| Compound | Symmetry | Functional | Mixing energy relative to Si and Ge in the P63/mmc structure [meV/atom] |
|---|---|---|---|
| Si7Ge | Cm, no. 8 | GFN1-xTB (tight binding) | -50.14 |